amorphous In-Ga-Zn oxide (In:Ga:Zn = 4:2:3), O atom (bonded to 1 In, 1 Ga and 1 Zn; 2.83 Å from the defect) at interstitial H (charge -1; as H on metal; nearest metals In at 1.8 Å, Ga at 2.3 Å, Ga at 2.7 Å, Zn at 2.8 Å and Zn at 3.0 Å) / LAK on r²SCAN geometries (remark: such values missed their lab check; a learned potential made the glass; usually not the lowest form at this charge) / quadrupole coupling C_Q of ¹⁷O: 4.73 MHz
splitting of CH$_{3}$CCH* into CH$_{3}$C* + CH* on the mixed aluminum/rhodium-terminated RhAl(110) surface / rev-vdW-DF2 / C-C distance in the transition state (breaking bond): 2.24 Å / magnitude of the transition state's imaginary frequency (rigid slab): 301 cm-1 / net Bader charge on the adsorbate in the transition state: -1.58 e / zero-point correction to the forward barrier: -0.09 eV
reaction RuF4* → RuF3* + F* on Al-terminated RuAl(100) precovered with 11.2 F per nm², 1.07 nm² cell / rev-vdW-DF2 (remark: this method puts whole depositions too far uphill; the surface itself rearranges; the layer rearranges into a higher form than its reference, and a lower one may exist) / reaction energy (each species adsorbed separately): 0.38 eV
interstitial O at the asymmetric 52.2° grain boundary (3 -4 0)/(2 -11 10) (Σ75) in fcc Ir, site ranked 16 of 132 from the most stable by a learned potential, 0.9 solute atoms per nm² / r2SCAN meta-GGA / shortest O-Ir distance: 1.92 Å / Bader charge of the O solute: -0.91 e / Voronoi volume of the O solute: 12.3 Å³
gaseous Al(OEt)3⁻, doublet, anion of: triethoxoaluminium / ωB97X-D3(BJ) / zero-point energy: 5.737 eV
Al$_{7}$BN$_{8}$ (Cm, no. 8), Mg interstitial, an ordered alloy, in the growth that favours it most, with chemical potentials relative to the elements of 0 eV for Mg / r²SCAN with HSE06 band edges (remark: a lower state may be missing; the guest may have taken a host atom's site; not checked against measurements) / formation energy with Fermi level at valence band top (charge +1): -0.40 eV / formation energy with Fermi level at valence band top (charge 0): 2.78 eV
a-SiO$_{2}$ carrying 1.4 free OH nm⁻², ligand transfer O* + TiF4 → O-TiF3* + F*, which hands F to a top Si atom (originally bonded to 4 O), 1.45 nm² cell / RPBE//r²SCAN+rVV10 (remark: not checked against measurements; one patch of a glass that a learned potential made; the site is in a strained three-membered ring; the surface is metastable, as it has a lower form) / adsorption energy before reaction (negative if bound): -0.02 eV / reaction energy (from the separated reactants to the product): -0.85 eV
a-HfO$_{2}$ slab with 6.7 surface OH per nm², reaction [C5H7O2]* + Ru(EtCp)2 → EtCp* + [C5H7O2]Ru(EtCp)* (Ru(EtCp)2 = bis(ethylcyclopentadienyl)ruthenium) at a full inhibitor layer of acetylacetone (enol) (bound by Hacac + OH* → C5H7O2* + H2O; 3.3 per nm²), 1.19 nm² cell / HSE06-D3(BJ)//r²SCAN+rVV10 (remark: not checked against measurements; from a constrained structure, not a true saddle; one patch of a glass that a learned potential made) / transition-state energy (relative to the separated reactants): 3.99 eV